Calculated properties

1. amorphous GaZnO_x (Ga/Zn = 2/1), Zn atom (bonded to 4 O; 3.88 Å from the defect) at an O vacancy (charge 0; the missing O was bonded to 3 Ga; nearest metals Ga at 1.6 Å, Ga at 1.7 Å, Zn at 3.4 Å, Zn at 3.4 Å and Ga at 3.5 Å): DFT-r2SCAN (remark: not checked against measurements; a learned potential made the glass; includes a lasting rearrangement of the glass; with the core hole its sign may differ) ΔE_B(Zn 1s, initial state) with respect to the pristine-film Zn average 0.76 eV, initial-state Zn 1s core-level shift (CLS) from the same atom's binding energy in the pristine structure 0.57 eV
2. near-interface V_O–H defect in the Al2O3/GaN(0001) stack, 1.1 Å into the amorphous Al2O3 from interface 1, the Ga face, (0001), of GaN against Al2O3: HISS (remark: one site in one model; one charge is only metastable; includes a wider rearrangement of the stack; the same calculation in HSE06 missed its lab check) thermodynamic charge transition level ε(+1/0) referenced to the GaN valence band maximum 4.41 eV
3. monoclinic ZrO2 (P21/c), Y on Zr's site, charge +1, spin 1, about C1 symmetry, nucleus: O with 2 Zr at 2.17 to 2.20 Å and 1 Y at 2.37 Å, with the most spin: r2SCAN on HSE06 geometries (remark: a lower, rearranged state exists; in a test radical the isotropic part was over 25% off the all-electron value) ¹⁷O A_iso -41.5 MHz, anisotropic part b of the ¹⁷O hyperfine interaction (A∥ = a_iso + 2b) -53.7 MHz
4. ZrF3 adsorbed on Si-terminated ZrSi2(021) (c < a < b): optB88-vdW//rev-vdW-DF2 (remark: the same calculation in rev-vdW-DF2 missed its lab check on binding energies) harmonic free energy of adsorption at 10 Pa and 200 °C -1.62 eV, harmonic free energy of adsorption at 10 Pa and 300 °C -1.34 eV, harmonic free energy of adsorption at 10 Pa and 400 °C -1.06 eV
5. rutile TiO2 (P42/mnm), substitutional Rh on the Ti site, net spin 2 μB at charge +1 and 1 μB at charge 0, in a metastable form at charge +1 and 0: HISS (remark: depends on the cell's size; such values missed their lab check) photoluminescence linewidth at 0 K for recombination of a conduction-band electron with the defect in charge state +1 0.50 eV
6. SiFI3 on the Si-terminated (110) surface of Mo5Si3: detailed balance with unit sticking on r2SCAN+rVV10//rev-vdW-DF2 (remark: the same calculation in rev-vdW-DF2 missed its lab check on binding energies) desorption rate constant at 200 °C, log10(k/s⁻¹) 9.6, desorption rate constant at 300 °C, log10(k/s⁻¹) 10.8, desorption rate constant at 400 °C, log10(k/s⁻¹) 11.6
7. Ge dangling bond backed by two Si and one Ge near the interface of SiO2 on relaxed Si0.5Ge0.5(001), 0.5 Å into the Si0.5Ge0.5 from interface 2, total charge 0, reaction: Ge-H + H2O → Ge-OH + H2: r2SCAN + harmonic transition-state theory (remark: one path at one site in one model; the products have a lower arrangement; only H's modes are counted; no tunnelling; not checked against measurements) hydrogen/deuterium rate ratio of the back reaction at 125 °C 2.5, hydrogen/deuterium rate ratio of the back reaction at 400 °C 2.2
8. intermediate of the gas-phase ligand exchange Sc(Me-amd)Cp2 + SiH2Cl2 → ScCp2Cl + SiH2ClN(C(CH3)(NCH3))(CH3), singlet, with both the old and the new bonds; Me-amd: N,N'-dimethylacetamidinate: PW6B95-D3(BJ)//ωB97X-D3(BJ) (remark: not checked against measurements) relative enthalpy ΔH at 298 K (isolated reactants taken as zero) -13.3 kJ/mol
9. amorphous InGaZnO_x (In/Ga/Zn molar ratio 2/3/1), O atom (bonded to 2 Ga and 1 Zn; 2.76 Å from the defect) at interstitial H (charge -1; as a hydroxyl; nearest metals Zn at 2.3 Å, Ga at 2.5 Å, In at 2.7 Å, In at 3.0 Å and Ga at 3.1 Å): DFT-r2SCAN (remark: not checked against measurements; a learned potential made the glass; it may ionize in a larger cell; metals trap two of the electrons, and in HSE06 such forms are almost never as stable as charge +1; includes a lasting rearrangement of the glass; without the cell's charged background, about 0.2 eV higher per unit of positive charge; with the core hole its sign may differ) ΔE_B(O 1s, initial state) with respect to the pristine-film O average -0.18 eV, initial-state O 1s core-level shift (CLS) from the same atom's binding energy in the pristine structure -0.04 eV
10. solid Gd(C13H32N3Si2)2(C6H16NSi) (C13H32N3Si2 has SMILES CC(C)N=C([N-]C(C)C)N([Si](C)(C)C)[Si](C)(C)C, C6H16NSi has SMILES CC(C)[N-][Si](C)(C)C), molecular crystal, space group P21/c, 4 formula units per primitive cell, hypothetical packing copied from the Ce analogue: r2SCAN+rVV10//rev-vdW-DF2 (remark: the same calculation in rev-vdW-DF2 missed its lab check on differences between like compounds) vibrationless sublimation energy Δ_subE at 0 K 182.3 kJ/mol, approximate solid-to-gas enthalpy change at 298 K (static energy change − 2RT) 177.3 kJ/mol
11. amorphous Ru36W24N40, melt-quenched: DFT-PBEsol (remark: a learned potential made the glass) density d 11.9 g/cm3
12. amorphous In-Ga-Zn oxide (In:Ga:Zn = 3:1:1), O atom (bonded to 3 In; 2.68 Å from the defect) at an O vacancy holding one H (charge +1; as H on metal; the missing O was bonded to 4 In; nearest metals In at 2.1 Å, In at 2.3 Å, In at 2.3 Å, In at 2.5 Å and In at 3.1 Å): LAK on r2SCAN geometries (remark: such values missed their lab check; a learned potential made the glass) C_Q(¹⁷O) 5.42 MHz